DFT results

We ran r2SCAN+rVV10//rev-vdW-DF2 on the reaction HCOOH* → HCO* + OH* on Mo(110) precovered with 1.7 PhEt per nm² (1.75 nm² cell, PhEt: ethylbenzene) (remark: not checked against measurements; the search may have missed a lower arrangement of the layer) and found that its surface reaction energy ΔE, each adsorbate in its own cell is -1.45 eV.